First-principles data

crystal & space group & functional & remark & E_f [eV/atom] \\
\hline
orthorhombic Sr₂Au₂Al & Fdd2 & r²SCAN & - & -0.7 \\
orthorhombic Ta₄Pd & Fmmm & HSE06 & doubtful: it includes the strain energy of another functional's geometry & -0.2 \\